First-principles data

bare Ru(10-10) following fluorine adsorption, 2.2 × 10¹⁴ cm⁻² F added, 0.92 nm² supercell | r²SCAN+rVV10 (remark: from a provisional projection; not fully relaxed; r2SCAN+rVV10's magnetism here may be an artefact) | F-Ru ICOHP (avg.), added F attached to 2 Ru: -2.13 eV | mean fluorine–ruthenium bond order (ICOBI) for added fluorine bound to 2 Ru: 0.25